Computed values

crystal & symmetry & case & functional & remark & result \\
\hline
GaAs (gallium arsenide) & - & (H$_{\mathrm{i}}$–Va$_{\mathrm{As}}$) defect complex, charge -1, spin 1/2, about C1 symmetry, nucleus: As with 4 Ga at 2.44 to 2.49 Å, 2.49 Å from the atom with the most spin & HSE06 & this charge is never the stable one; the isotropic part lacks core polarization; in a test radical the isotropic part was over 25% off the all-electron value & ⁷⁵As hyperfine principal component A$_1$ (ordered by increasing magnitude) 142 MHz; arsenic-75 hyperfine tensor eigenvalue with the middle absolute value 146 MHz; ⁷⁵As hyperfine principal component A$_{zz}$ (largest in magnitude) 216 MHz \\
InGaZnO$_4$ with an amorphous structure & - & O atom (neighbours Ga at 1.80 Å (which has 4 O), Zn at 1.93 Å (4 O), In at 2.09 Å (5 O)), defect-free, quenched sample 1, rearranged to a lower form, 1 eV broadening, energy scale calibrated to ZnO's measured peak & r2SCAN with half a core hole & such values missed their lab check; a learned potential made the glass & X-ray absorption onset E$_{onset}$ at the O K edge (0.25 Mb criterion) 531.82 eV; O K-edge XAS centroid (528–548 eV) 539.09 eV; photon energy of the 1st of 3 absorption maxima at the oxygen K edge 535.2 eV; energy position of oxygen K-edge XANES peak 2 of 3 538.9 eV; O K-edge XANES peak position (peak 3 of 3) 545.0 eV \\
amorphous 3:1:2 indium-gallium-zinc oxide & - & O atom (neighbours Zn at 1.89 Å (which has 4 O), In at 2.06 Å (5 O), In at 2.14 Å (5 O), In at 2.52 Å (6 O); 3.4 Å from the defect) at an O vacancy (charge 0; the missing O was bonded to 2 In, 1 Ga and 1 Zn; nearest metals In at 1.5 Å, In at 1.7 Å, Ga at 2.3 Å, Zn at 2.9 Å and Ga at 3.4 Å), 1 eV broadening, energy scale calibrated to ZnO's measured peak & LAK with a full core hole on r2SCAN geometries & not checked against measurements; a learned potential made the glass; includes a lasting rearrangement of the glass & cross section at the 1st of 4 maxima in the O K-edge NEXAFS spectrum 0.91 Mb; oxygen K-edge photoabsorption cross section at peak 2 of 4 0.74 Mb; O K-edge XAS peak height (absolute cross section, 3rd of 4 peaks) 0.56 Mb; σ$_{abs}$ at the 4th of 4 O K-edge maxima 0.48 Mb \\
Si (silicon) & - & Y$_{\mathrm{i}}$, charge 0, spin 3/2, about Td symmetry, nucleus: Si with 4 Si at 2.35 Å, 5.97 Å from the atom with the most spin, mean of 12 alike & HSE06 & the ground state is unsure; probably depends on the cell's size; the isotropic part lacks core polarization & smallest-magnitude principal value of the ²⁹Si hyperfine tensor -5.81 MHz; median-magnitude eigenvalue of A(²⁹Si) -5.88 MHz; ²⁹Si A-tensor eigenvalue of greatest magnitude -6.41 MHz \\
gaseous GaCl3(thf) & - & name: trichloro(tetrahydrofuran)gallium & ωB97X-D3(BJ) & - & maximum Cl-Ga-O angle 102 deg \\
substrate-free HfO$_2$ film with a thickness of 2 cation layers, cut parallel to the (010) plane of the polar Pca21 crystal & - & polar axis c, bare & LDA on r2SCAN+rVV10 geometries & not checked against measurements & surface formation energy (mean of both faces) 2.01 J m-2; E − E(bulk monoclinic P21/c) 1697.9 meV per cation; parent bulk phase energy with the monoclinic (P21/c) bulk set to zero 48.6 meV per cation; absolute electrostatic potential energy difference between the vacuum regions on either side of the slab 0.01 eV \\
unsupported 6-cation-layer HfO$_2$ (101) slab cleaved from the tetragonal P42/nmc phase & - & indexed on a 3.6 × 3.6 × 5.2 Å cell, bare, doped with 1 Ta for Hf and 1 N for O per 45 Å² cell, dopants in the second cation layer & PBEsol on r2SCAN+rVV10 geometries & not checked against measurements; includes the doped film's leaving its phase & solution energy (taking up monoclinic TaON and giving off monoclinic HfO2) -0.294 eV per Ta; Δ(E$_{vac}$,near − E$_{vac}$,far) on doping (faces near to and far from the dopants) -2.35 eV \\
aqueous cleavage of the Si-O bond of Si(CH3)3-OSi(OH)3 (a cluster model of a silylated oxide or low-k film) by water (helped by ethylenediamine) & - & 3 further explicit waters, etchant at 1 mol/L, associative path & ωB97M-V/C-PCM//B3LYP-D4 & this method missed its lab check; the change with temperature is unreliable & per-bond log10 TST rate (rate in s⁻¹) for 1 M etchant at T = 80 °C -3.3 \\
tetragonal (P42/nmc) HfO$_2$ doped with Si on 6.25% of the cation sites, plus uncompensated vacancies on 3.12% of the O sites & - & stress-free, one quasi-random Hf30Si2O62 cell & PBEsol & the same calculation in r2SCAN+rVV10 missed its lab check; the tetragonal cell is distorted, and is tetragonal only on average; the cell is held, and may deform if free; functionals disagree widely & mean static k value at fixed strain 105.8; lowest principal clamped static permittivity ε^S 20.8; middle principal static relative permittivity at fixed strain 63.4; largest eigenvalue of the static dielectric tensor at fixed strain 233.2 \\
MgO (magnesium oxide) & - & C$_{\mathrm{Mg}}$, charge -2, 2 unpaired electrons, C relaxed off the site, like an interstitial beside a vacancy & HSE06 & - & interatomic distance between C and the closest of the oxygen atoms neighboring it or its unrelaxed position 1.34 Å; longitudinal spring constant between carbon and its nearest oxygen atom among the neighbors of its relaxed and initial positions 40.0 eV/Å²; carbon–magnesium separation (2 closest Mg atoms neighbouring C or its initial position) 2.07 Å; longitudinal force constant between C and each of the 2 nearest Mg atoms neighboring it or its starting site 7.8 eV/Å²; C–O distance for the 2nd to 3rd nearest O atoms among the neighbors of C and of its initial site 2.61 Å; spring constant for stretching between carbon and each of the 2nd through 3rd closest oxygen atoms adjacent to it or to its initial position 2.1 eV/Å² \\
cubic TiN (titanium nitride) & Fm$\bar{3}$m & - & r²SCAN & not checked against measurements & bulk Sharvin conductance per unit area in the [110] direction at 300 K 1.26 ×10¹⁵ S/m² \\
bixbyite indium(III) oxide & - & Y$_{\mathrm{In}}$, C2-symmetric In site, neutral & HSE06 & - & on-site force constant of Y along the softest direction 14.4 eV/Å²; intermediate principal value of the onsite force-constant tensor Φ$_{ii}$ of the yttrium atom 17.4 eV/Å²; largest eigenvalue of the on-site force-constant matrix of Y 19.1 eV/Å² \\